Simulation summary

PBEsol predicts that Co4Al5Si (C2/m) has a compression modulus of 159 GPa.